DFT results

Formula	Space group	System	Method	Remark	Result
Ni9PtMn2	P-3m1	-	r²SCAN	without LO-TO splitting	top optical phonon 278 cm⁻¹
Ra2LaSbO6	R-3	-1.5% uniaxial strain along [11-20]	HSE06	-	calculated band gap 5.62 eV
VLiNaKSe4	I-4	-	r²SCAN	-	volume 27.5 Å³ per atom
PdTlKClBr3	Pm	-	SCAN+rVV10	-	mean electron mass 0.75 electron masses
Ti2V3Cu	R-3m	-	r²SCAN	-	density of states within about 0.2 eV of the Fermi level 1.065 states/eV per atom
CSi9	I-4	-	GFN1-xTB (tight binding)	without LO-TO splitting	top optical phonon 522 cm⁻¹
Cd3BeS2Te2	Fmm2	-	PET-OMAD-S (machine-learned potential)	-	energy of formation -0.50 eV per atom
Re4S3Se5	P3m1	on the lattice of W4S3Se5	r2SCAN+D3(BJ)	-	lowest optical phonon at the zone centre (negative if imaginary) 13.23 cm⁻¹